Simulation summary

- CaNi2As2 (calcium nickel arsenide) in #139, (100) surface, 8.2 Å slab: PBE N(E) within ~0.2 eV of EF 0.607 states/eV per atom
- MgZn2O3 (magnesium zinc oxide) in #4, point defect N_O (next to 4 Zn), on 1 of 12 sublattice sites: revPBE+D3(BJ) net μ_spin per cell 0.993 μB, largest local spin magnetic moment μ_spin 0.562 μB
- fluorite-type PtAl2 in Fm-3m, (111) surface, 3.4 Å film: PBEsol surface formation energy 1.26 J m-2
- CaMnZn2 in P4/nmm: PBEsol cell volume per atom 19.7 Å³ per atom
- Ta2ReMoS8 in Cm: PBE+D3(BJ) density 7.079 g cm⁻³, average nearest-neighbor distance ⟨dNN⟩ 2.406 Å, cell length a 11.14 Å, b 6.430 Å, lattice parameter c 6.961 Å, β (conventional cell) 122.1 deg
- Ca2ZrHfO6 (calcium zirconium hafnium oxide) in #160: PBE cell volume per atom 14.2 Å³ per atom
- TaCo2 in Fd-3m, Au substituting for Co, 1 in 16: PBE N(E) within ~0.4 eV of EF 1.354 states/eV per atom, electron spin polarization in an energy window around EF -10.21 %, largest local spin magnetic moment μ_spin 0.303 μB
- WTaS4 in P-3m1, neutral S-on-W antisite, 48-atom cell, from the pure elements: PBE+D3(BJ) formation energy E_f 5.91 eV